Calculated properties

At the r²SCAN level, ordered SrZr0.5Ti0.5O3 [Fm-3m, #225] shows an enthalpy of formation of -3.50 eV atom⁻¹.

According to r²SCAN+rVV10, the bismuth indium sulfide BiInS [Pnma, #62] has an enthalpy of formation of -0.48 eV atom⁻¹.

According to r²SCAN+rVV10, AgICl2 [C2/m, #12] has an enthalpy of formation of -0.44 eV atom⁻¹.

At the r²SCAN level, the barium manganese tantalum sulfide Ba2MnTaS6 [Fm-3m, #225] shows an enthalpy of formation of -1.59 eV atom⁻¹.

According to r²SCAN, the Cu-Zn compound Cu3Zn2 [C2/m, #12] has an enthalpy of formation of -0.09 eV atom⁻¹.

At the r²SCAN+rVV10 level, ordered TiSe0.5S1.5 [Pm, #6] shows an enthalpy of formation of -1.46 eV atom⁻¹.

According to r²SCAN, the Ti-Nb-Zn compound Ti2NbZn [I4/mmm, #139] has an enthalpy of formation of -0.08 eV atom⁻¹.

At the r²SCAN+rVV10 level, C11H11N5O4 [P-1] shows an enthalpy of formation of -0.25 eV atom⁻¹.

At the r²SCAN+rVV10 level, the rubidium lead bismuth antimonide Rb2Pb2BiSb [P3m1, #156] shows an enthalpy of formation of -0.38 eV atom⁻¹.

At the r²SCAN level, M'-DyTaO4 shows an enthalpy of formation of -3.59 eV atom⁻¹.

At the r²SCAN level, the Fe-Ir compound FeIr5 [Amm2, #38] shows an enthalpy of formation of -0.01 eV atom⁻¹.

At the r²SCAN level, the manganese titanium germanide Mn2TiGe [Fm-3m, #225] shows an enthalpy of formation of -0.28 eV atom⁻¹.

According to r²SCAN, the Mg-Al compound MgAl [Cmcm, #63] has an enthalpy of formation of 0.02 eV atom⁻¹.

At the r²SCAN+rVV10 level, the sodium indium neptunium chloride Na2InNpCl8 [P-1, #2] shows an enthalpy of formation of -1.99 eV atom⁻¹.

According to r²SCAN+rVV10, C2H3KN10O3 [P2_1/c, #14] has an enthalpy of formation of -0.16 eV atom⁻¹.

According to r²SCAN, the Sr-Pd-Al compound Sr4Pd4Al [P4_2/n, #86] has an enthalpy of formation of -0.58 eV atom⁻¹.

According to r²SCAN+rVV10, the La-Ga-Bi compound La2GaBi [Cmcm, #63] has an enthalpy of formation of -0.93 eV atom⁻¹.

According to r²SCAN, the lanthanum platinum phosphide La2Pt6P3 [I4_1/amd, #141] has an enthalpy of formation of -1.11 eV atom⁻¹.

At the r²SCAN level, the sodium yttrium zinc fluoride NaYZn2F8 [I422, #97] shows an enthalpy of formation of -3.25 eV atom⁻¹.

According to r²SCAN, the lanthanum indium germanide La6In5Ge [Cmmm, #65] has an enthalpy of formation of -0.65 eV atom⁻¹.

At the r²SCAN level, Sr2Ir4ZnGa3 [P-4m2] shows an enthalpy of formation of -0.56 eV atom⁻¹.

At the r²SCAN+rVV10 level, BaEuPBr [R3m, #160] shows an enthalpy of formation of -1.82 eV atom⁻¹.

At the r²SCAN+rVV10 level, C8H6N2O2 [P-1, #2] shows an enthalpy of formation of -0.15 eV atom⁻¹.

At the r²SCAN level, the Hf-Rh-Pd-Al compound Hf3RhPd2Al3 [P-62m, #189] shows an enthalpy of formation of -0.80 eV atom⁻¹.